First-principles data

Σ59 (7-13)[11-2] symmetric tilt grain boundary in fcc Ag by DFT-r2SCAN (remark: this method missed its lab check) => grain boundary energy 0.581 J/m2, ΔV/A 0.35 Å
the gas-phase reaction Nb(CH3)3Cl2 → Nb(CH2)(CH3)Cl2 + CH4 by optB88-vdW//PBE0-D3(BJ) (remark: not checked against measurements) => ΔH_rxn at 298 K 33.8 kJ/mol
Ti→Rh substitution (Ti in place of Rh) at the Σ3 (112)[1-10] symmetric tilt GB in CsCl-structure RhAl, substituting on the most open Rh site, one solute atom per 0.87 nm² by DFT-r2SCAN (remark: not checked against measurements) => ΔE_seg from a substitutional site in bulk RhAl (negative = attractive) -0.67 eV
monoclinic hafnium(IV) oxide in P21/c, No. 14, Ti at an interstitial site, charge +1, spin 1/2, about Ci symmetry, nucleus: Hf with 7 O at 2.03 to 2.24 Å, 3.3 Å from the atom with the most spin, mean of 2 alike by r2SCAN on HSE06 geometries (remark: hardly checked against measurements for such a metal; the isotropic part lacks core polarization) => ¹⁷⁷Hf Fermi contact hyperfine interaction 2.26 MHz, ¹⁷⁷Hf dipolar HFC A_dip (A∥ = A_iso + 2A_dip) 0.17 MHz
Nb(OEt)5 adsorbed on hydroxylated α-Al2O3(0001), with 15.3 bridging OH per nm², coverage 0.73 per nm², intact by RPBE-D3//r2SCAN+rVV10 (remark: not checked against measurements; counts from the monomer, though the vapour can be largely dimers) => ΔE_ads (negative means binding) -1.78 eV
tetragonal (P42/nmc) HfO2 with La on 12.5% of the cation sites and compensating vacancies on 3.12% of the O sites, with the dopants clustered on neighbouring sites, stress-free, Hf28La4O62 cell by DFT-HSE06 (remark: not checked against measurements; the tetragonal cell is distorted, and is tetragonal only on average) => calculated E_g (counting any defect levels) 5.7 eV
amorphous InGaZnO4 (cooled at 270 K/ps), Ga atom (bonded to 4 O at 1.80 to 1.91 Å) (the lower in coupling of 2 such), defect-free, quenched sample 7 by LAK on r2SCAN geometries (remark: such values missed their lab check; a learned potential made the glass) => C_Q(⁷¹Ga) 22.2 MHz
dissociation of CH3CH* into CH3C* and H* on the Si-terminated HfSi(210) surface (lattice parameters b < c < a) by r2SCAN+rVV10//rev-vdW-DF2 (remark: not checked against measurements) => surface reaction energy ΔE, each adsorbate in its own cell 0.44 eV
α-quartz SiO2 in P3221, interstitial C, in its lowest form at each charge by DFT-HSE06 (remark: energies and stresses disagree on it; not checked against measurements) => V_rel (q = -2, E_F = VBM) 2.8 Å³, charge-state -2 relaxation volume, Fermi level pinned to the conduction band edge -30.8 Å³
bare Mo(110), HfCl4 adsorbed on a full inhibitor layer of ethanol (bound by EtOH → C2H5O* + ½ H2; 5.9 per nm²), 1.54 nm² cell, gas at 10 Pa by transition-state theory on rev-vdW-DF2//r2SCAN+rVV10 (remark: not checked against measurements; with estimated vibrations) => log10 of the equilibrium fractional coverage by the intact molecule at 250 °C, ignoring reactions -9.7
interstitial H in the subsurface of Si-terminated CoSi2(111), 2.0 H atoms/nm², most stable site 2.58 to 5.16 Å deep by rev-vdW-DF2 => z(H) − z(top atoms of clean surface) -4.72 Å, shortest d(H–Co) 1.47 Å, Bader net atomic charge Q(H) -0.25 e
In2O3 with an amorphous structure, O atom (neighbours In at 2.14 Å (which has 5 O), In at 2.16 Å (5 O), In at 2.18 Å (6 O), In at 2.24 Å (5 O)), defect-free, quenched sample 1, 1 eV broadening, energy scale calibrated to ZnO's measured peak by LAK with a full core hole on r2SCAN geometries (remark: not checked against measurements; a learned potential made the glass) => O K-edge XAS peak cross-section (1st of 4 peaks) 1.04 Mb, σ_peak (O K-edge, 2nd of 4 peaks) 0.86 Mb, O K-edge XAS peak height (absolute cross section, 3rd of 4 peaks) 0.34 Mb, cross section at the 4th of 4 maxima in the O K-edge XANES 0.32 Mb
gas-phase reaction InEt3 + H2S → InEt2(SH) + C2H6 by r2SCAN-D4//PBE0-D3(BJ) (remark: not checked against measurements) => heat of reaction at 298 K (ΔH, negative if exothermic) -145.1 kJ/mol
adlayer of TiCp on N/Ti-terminated TiN(100), 1.34 nm² cell by r2SCAN+rVV10//rev-vdW-DF2 (remark: not checked against measurements; at best metastable in rev-vdW-DF2; may be too high, as it was run without spin) => E_form per adsorbate (mean, 3.0 nm⁻², reference states Ti(s), CH4(g), H2(g)) 4.97 eV
the aqueous cleavage of the Ge-O bond of Ge(OH)3-OGeH3 (a cluster model of GeO2) by HF, 3 further explicit waters, etchant at 1 mol/L, associative path by ωB97M-V/SMD//B3LYP-D4 (remark: this method missed its lab check; the change with temperature is unreliable) => activation free energy at 80 °C (largest rise from the reactants or any earlier minimum) 55.0 kJ/mol, lg(k/s⁻¹) per bond from Eyring theory at 80 °C and c(etchant) = 1 mol/L 4.7
beta-gallium sesquioxide, complex of Al replacing Ga and a Ga monovacancy, charge -1, spin 1, on the Ga site with 4 O at a mean 1.84 Å and the Ga site with 4 O at a mean 1.84 Å, about C2h symmetry, nucleus: Ga with 4 O at 1.82 to 1.88 Å, 3.23 Å from the atom with the most spin, mean of 4 alike by DD-PBE0 on HSE06 geometries => C_Q(⁶⁹Ga) 15.4 MHz, atomic spin population (Voronoi partitioning) -0.001 electrons
Mg_2 cluster adsorbed on W(110), lowest form found, unreacted with the surface by DFT-PBEsol (remark: the same calculation in r2SCAN+rVV10 missed its lab check) => E_b/n relative to isolated adatoms (positive = attractive) 0.02 eV, energy to remove one atom from the cluster as an isolated adatom 0.04 eV, energy per atom relative to the bulk metal -0.58 eV, E_bind per atom, free-atom reference (positive = stable) 2.30 eV
perovskite polymorph of GdScO3, (001) film at -3% biaxial strain, space group P21/m by r2SCAN+rVV10 (remark: not checked against measurements) => energy of the strained cell relative to the stress-free cell 113.7 meV per formula unit, average in-plane normal stress (positive in tension) -9.9 GPa
copper in Fm-3m, No. 225, substitutional Si-Cl pair (both on Cu sites), 108-site supercell, 3.09 Å apart, on lattice sites 2.53 Å apart, sharing no host neighbours by RPBE on rescaled r2SCAN geometries (remark: the same calculation in r2SCAN missed its lab check on indium's pairs in Cu and Ag) => binding energy (positive for attraction) -0.031 eV
H-transfer step from adsorbed CH2NH2 to the Ru(10-15) surface, CH2NH2* → CH2NH* + H* by RPBE//rev-vdW-DF2 => reaction barrier measured from the adsorbed reactant 1.16 eV
β-Si3N4(0001) with mixed OH/NH termination (6.0 and 6.0 groups per nm², respectively), tricarbonyl(trimethylenemethane)ruthenium adsorbed on a full inhibitor layer of (dimethylamino)trimethylsilane (bound by SiMe3(NMe2) + H* → SiC3H9* + C2H7N; 2.0 per nm²), 1.50 nm² cell by r2SCAN+rVV10 (remark: not checked against measurements; the slab has a lower form) => non-dissociative adsorption energy (negative if bound) -0.45 eV
gas-phase reaction RuI → Ru + I by r2SCAN-D4//PBE0-D3(BJ) (remark: not checked against measurements; spin-orbit coupling is treated only roughly) => DH_298 (bond dissociation enthalpy) 255.4 kJ/mol
amorphous In-Ga-Zn oxide (In:Ga:Zn = 2:1:1), O atom (bonded to 1 In, 2 Ga and 1 Zn; 3.59 Å from the defect) at interstitial H (charge -1; as H on metal; nearest metals Zn at 1.6 Å, Zn at 1.7 Å, In at 2.6 Å, Ga at 2.9 Å and Zn at 3.2 Å) by LAK on r2SCAN geometries (remark: such values missed their lab check; a learned potential made the glass; usually not the lowest form at this charge; includes a lasting rearrangement of the glass) => ¹⁷O quadrupole coupling constant (C_Q) -3.02 MHz
Ta2Se8I in I422, r2SCAN structure by LAK + Boltzmann transport with a constant mean free path (remark: the same calculation in r2SCAN missed its lab check; without dispersion, so weakly bound layers or chains may lie too far apart; the mean Hall coefficient's sign depends on the scattering that is assumed; may not be converged; so anisotropic that a polycrystal's value can lie far from the mean; numerically unsure, as it hardly conducts in one direction) => weak-field ordinary Hall coefficient at 295 K with the magnetic field along the a axis 22.5 ×10⁻¹⁰ m³/C, ordinary Hall coefficient R_0 in the low-field limit (T = 295 K, H ∥ c, negative for electrons) -367 ×10⁻¹⁰ m³/C, ordinary R_H at 295 K (low-field limit, directional average, negative if electron-like) -107 ×10⁻¹⁰ m³/C